First-principles data

When a surface O atom (bonded to Si, and to Si of the adsorbate; level with the adsorbate-free surface's top heavy atom) beside the adsorbed product of the step O-SiMe2(NMe2)* + N2H4 → O-SiMe2(NHNH2)* + HNMe2 (earlier: SiMe2(NMe2)2 binds at O-H and loses NMe2 as HNMe2) on α-cristobalite SiO2 (101) with silanol number αOH = 4.9 nm⁻² (single silanols) (coverage 0.61 per nm²) is calculated with r²SCAN+rVV10 (remark: the product may have lower forms), the O-Si bond distance is 1.60 Å and the r(O_surf–Si_ads) is 1.64 Å.